Computed values

TaNbAsP [Cm, No. 8], uniaxially strained by +1.2% along [010]
functional: SevenNet-l3i5 (machine-learned potential)
energy relative to the unstrained structure: 1.424 meV atom⁻¹
tension-positive uniaxial stress: 2.244 GPa